Simulation summary

crystal  system  functional  remark  orders of magnitude by which uptake on W(110) is faster than on Si3N4 at 150 °C  orders of magnitude by which uptake on W(110) is faster than on Si3N4 at 250 °C  orders of magnitude by which uptake on W(110) is faster than on Si3N4 at 350 °C
bare W(110) versus amorphous Si3N4 with 4.3 NH2 and 4.3 NH per nm²  initial uptake of bis(cyclopentadienyl)dimethylhafnium after the inhibitor acetic acid (100 Pa; a full layer wherever it stays), at 10 Pa precursor  transition-state theory on optB88-vdW//r2SCAN+rVV10 (no better than guessing on published processes)  r2SCAN+rVV10 missed its lab check on sticking probabilities; first steps on ideal surfaces, not a film's selectivity; one patch of a glass that a learned potential made; the slab has a lower form; this approach missed its lab check on selectivity; uptake on Si3N4 is rough; uptake on W(110) may be too low  -65.9  -53.5  -45.1